Crystal; Space group; System; Theory; Remark; Result
PrScO3 (hexagonal, 4H polytype); -; zero applied stress; HSE06 on r²SCAN+rVV10 geometries; "not checked against measurements; the 4H hexagonal cell's phonons weren't tested"; energy relative to perovskite 575.8 meV per formula unit
hydroxylated ZnO (wurtzite) (0001), 5.6 bridging OH/nm^2; -; reaction O-H* + HfCl4 → O-HfCl3* + HCl (first ligand exchange), surface supercell of 1.08 nm²; r²SCAN+rVV10; the polar slab has an unscreened field; ZPE contribution to the overall reaction energy, with reactants and products both at infinite separation -0.08 eV
molybdenite (molybdenum disulfide); P63/mmc, hexagonal; carbon substitutional on sulfur neighboring a hydrogen interstitial defect, 2H polytype, at the measured lattice, charge -1, C3v symmetry, local vibrational mode: the 3rd highest of 5; HSE06; -; harmonic wavenumber 638 1/cm
β-Si3N4(0001) with 6.0 NH2 and 6.0 NH per nm²; -; reaction N-H* + SiHCl3 → N-SiHCl2* + HCl (first ligand exchange), 1.50 nm² cell; transition-state theory on rev-vdW-DF2//r²SCAN+rVV10; "r2SCAN+rVV10 missed its lab check on barriers; a lower path may exist"; "log10 of the number of barrier crossings per second per free site from the gas at 1 Torr, 100 °C 3.5; log10 of the number of barrier crossings per second per free site from the gas at 1 Torr, 200 °C 2.8; log10 of the number of barrier crossings per second per free site from the gas at 1 Torr, 300 °C 2.5; log10 of the number of barrier crossings per second per free site from the gas at 1 Torr, 400 °C 2.2"
Ni(111) (FM state) with N on one Ni site 4.0 Å deep; -; structural relaxation displaces nitrogen from the site; rev-vdW-DF2; -; "vertical offset of N above the highest atoms of the clean substrate -4.96 angstrom; N offset from the lattice site 1.71 angstrom; nearest-neighbor N–Ni distance 1.81 angstrom; net Bader charge of N -0.88 e; change in the slab's magnetic moment -2.7 μB; maximal displacement magnitude among host atoms 0.10 angstrom"
α-cristobalite SiO2(101) with 4.9 Q3 silanols (single Si-OH) per nm²; -; "reaction O-SiH2(NHtBu)* + H2O + H2O → O-SiH2(OH)* + tBuNH2 + H2O (co-reactant's ligand exchange; following O-H* + SiH2(NHtBu)2 → O-SiH2(NHtBu)* + tBuNH2; the grafted Si is bonded to one O of the surface), surface supercell of 1.63 nm²"; ωB97M-V//r²SCAN+rVV10 with a CCSD(T) cluster correction; "r2SCAN+rVV10 missed its lab check on barriers; a higher saddle may lie on the way; a lower path may exist"; "activation barrier relative to the adsorbed state 0.98 eV; transition-state energy relative to the separated reactants -0.14 eV; E_b,rev referenced to the adsorbed products 1.09 eV; effective energy barrier including the desorption step (largest climb from any state to any later state) 1.13 eV"
splitting of surface-bound SiClF2 into surface-bound SiClF and one fluorine adatom on the silicon/titanium-terminated (131) face of C54 TiSi2 (a-axis shortest, c-axis longest); -; -; harmonic transition-state theory on RPBE//rev-vdW-DF2; -; "log10 of the forward rate constant in s⁻¹ at 200 °C 8.4; log10 of the forward rate constant in s⁻¹ at 300 °C 9.1; log10 of the forward rate constant in s⁻¹ at 400 °C 9.6; common logarithm of the rate constant of the back reaction in s⁻¹ per site, at 300 °C and unit coverages 4.4"
clean W(110); -; C atom (bonded to 2 H, O and C) of intact adsorbed BuOH, at a coverage of 0.88/nm²; PBEsol ΔSCF on r²SCAN+rVV10 geometries; its lab check passed, but had no case like this; C 1s binding energy (referenced to the Fermi level, calibrated to one measured line) 286.60 eV
gaseous Ti(OiPr)4; -; name: tetraisopropoxotitanium (TTIP); ωB97M-V//ωB97X-D3(BJ); -; "Ti 3d character of the added electron's orbital in the geometry-optimised anion 81 %; O 2p character of the added electron's orbital in the geometry-optimised anion 8 %; portion of the geometry-optimised anion's extra-electron orbital falling outside the shells occupied in the free atoms 8 %; r_rms (added-electron orbital, anion at its optimized geometry) 1.2 angstrom"
amorphous In-Ga-Zn oxide (In:Ga:Zn = 4:1:1); -; "O atom (neighbours Zn at 1.94 Å (which has 5 O), In at 2.04 Å (6 O), In at 2.05 Å (5 O); 3.16 Å from the defect) at an O vacancy (charge 0; the missing O was bonded to 3 In and 1 Zn; nearest metals In at 1.9 Å, In at 2.0 Å, In at 2.4 Å, Zn at 2.7 Å and Ga at 3.6 Å), 1 eV broadening, energy scale calibrated to ZnO's measured peak"; r²SCAN with a full core hole; "not checked against measurements; a learned potential made the glass; it may ionize in a larger cell"; "maximum cross-section σ_max of the 1st of 4 O K-edge absorption peaks 0.80 Mb; O K-edge absorption cross section at the 2nd of 4 peaks 0.75 Mb; σ_abs at the 3rd of 4 O K-edge peaks 0.65 Mb; O K-edge absorption cross section at the 4th of 4 peaks 0.59 Mb"
diamond cubic Si; Fd-3m; interstitial C next to interstitial H, charge 0, spin 1/2, about C1 symmetry, nucleus: Si with 4 Si at 2.36 to 2.43 Å, 5.69 Å from the atom with the most spin; r²SCAN on HSE06 geometries; the isotropic part lacks core polarization; "isotropic hyperfine constant a(²⁹Si) -74.3 MHz; axial component b of the ²⁹Si hyperfine tensor (A∥ = a + 2b) -4.91 MHz"
sinoite (disilicon dinitride oxide); -; nitrogen on the oxygen site neighboring a hydrogen interstitial defect, charge -1, spin 1/2, about Cs symmetry, nucleus: Si with 1 O at 1.63 Å and 3 N at 1.71 to 1.73 Å, 3.02 Å from the atom with the most spin, mean of 2 alike; r²SCAN on HSE06 geometries; "this charge is never the stable one; the isotropic part lacks core polarization"; "isotropic hyperfine constant a(²⁹Si) -54.1 MHz; axial component b of the ²⁹Si hyperfine tensor (A∥ = a + 2b) -2.31 MHz"
bare monoclinic WO3(001); -; ordered monolayer of the alcohol C4H10O (R-OH → RO* + H*, R = butyl, H* on a surface anion), 3.69 molecules per nm², 2 per cell; BEEF-vdW on rev-vdW-DF2 geometries; "not checked against measurements; protons moved, so the layer isn't quite the equation's product"; reaction energy per molecule relative to the uncoated surface and gas-phase molecules (negative = favorable) -1.08 eV
baddeleyite (zirconia); -; interstitial calcium (Ca_i) diffusion, path: the lowest for long-range travel within one plane, charge +2; r2SCAN; "a rival form or path lies close; not checked against measurements"; "ΔV_m (> 0 if the migration barrier rises under compression) 6.8 Å³; rate of change of the diffusion barrier with equibiaxial tensile strain in the (001) plane -9 meV/%; strain sensitivity of the diffusion (migration) barrier, ∂E_m/∂ε, uniaxial stress along [100], tension positive -17 meV/%"
gaseous HOCH2CH2OH; -; name: ethylene glycol; ωB97X-D3(BJ); -; zero-point energy 2.348 eV
pair of neutral Se and Au atoms in vacuum; -; lowest-energy state found, separate α and β spatial orbitals; scalar-relativistic r²SCAN; -; "excess of α over β electrons at an interatomic distance of 0.9 Å 1; excess of α over β electrons at an interatomic distance of 1 Å 1; excess of α over β electrons at an interatomic distance of 1.1 Å 1; excess of α over β electrons at an interatomic distance of 1.2 Å 1; excess of α over β electrons at an interatomic distance of 1.3 Å 1; excess of α over β electrons at an interatomic distance of 1.4 Å 1"